Task: estimate the PBEsol ΔSCF on r²SCAN+rVV10 geometries result for a C atom (in C12H29HfN3; bonded to 2 H, N and C; one of 5 alike) of the adsorbed product of the step O-Hf(NEt2)3* + H → O-Hf(NEt2)2(NEtCHMe)* + H2 (earlier: Hf(NEt2)4 binds at O-H and loses NEt2 as HNEt2) on α-cristobalite SiO2(101) with 4.9 single silanols per nm² (coverage 0.61 per nm²) (remark: not checked against measurements; the product may have lower forms).
Answer: core-level C 1s binding-energy shift (relative to C bonded to 2 H, N and C in gaseous Hf(NEt2)4, a mean over 8 such atoms) 0.06 eV